Simulation summary

Task: estimate the LC-ωPBE-D3(BJ)/SMD//B3LYP-D4 result for Ge–Ge bond oxidation in Ge(GeH3)(OH)2-GeH3 (a germanium cluster model) by Cl2 in aqueous solution (concerted oxidation with 3 additional explicit waters, etchant concentration 1 mol L⁻¹) (remark: this method missed its lab check; the change with temperature is unreliable; ωB97M-V's barriers for Ge and SiGe are far above those from measured etch rates).
Answer: lg(k/s⁻¹) per bond from Eyring theory at 80 °C and c(etchant) = 1 mol/L -3.7

Task: estimate the PBE0-D3(BJ)/SMD//B3LYP-D4 result for the wet-etch step in which aqueous OH⁻ breaks the V-O bond of the V2O5 cluster model VO(OH)2-OVO(OH)2 (3 additional explicit water molecules, 1 M etchant, hydrolysis) (remark: this method missed its lab check; the change with temperature is unreliable; the metal has fewer neighbors than in many solids, so may react far more easily than its film; the metal may hold too few waters; ωB97M-V's barriers on metals are below measured ones; forms with a further bridge, which can be much lower, were left out).
Answer: lg(k/s⁻¹) per bond from Eyring theory at 80 °C and c(etchant) = 1 mol/L 5.7

Task: estimate the r2SCAN-D4/SMD//B3LYP-D4 result for the aqueous cleavage of the Si-N bond of Si(OSiH3)2(OH)-NHSiH3 (a cluster model of silicon oxynitride) by H3PO4 (3 further explicit waters, etchant at 1 mol/L, associative path) (remark: this method missed its lab check; the change with temperature is unreliable; ωB97M-V's Si-N barriers are far below those from measured etch rates).
Answer: lg(k/s⁻¹) per bond from Eyring theory at 80 °C and c(etchant) = 1 mol/L 5.5 and lg(k/s⁻¹) per bond from Eyring theory at 160 °C and c(etchant) = 1 mol/L 4.9

Q: What does PBE0-D3(BJ)/SMD//B3LYP-D4 give for the aqueous oxidation of the Ge-H bond of GeH(GeH3)2-H (a cluster model of germanium) by H2O2 with NH3 (concerted oxidation pathway, 3 extra explicit waters, 1 mol L⁻¹ pre-associated etchant) (remark: this method missed its lab check; the change with temperature is unreliable; B3LYP-D4 and ωB97M-V disagree, so the saddle may be misplaced; ωB97M-V's barriers for Ge and SiGe are far above those from measured etch rates)?
A: The decadic logarithm of the Eyring–Polanyi rate per bond in s⁻¹ at 80 °C with the pre-formed etchant complex at 1 mol dm⁻³ is -7.2.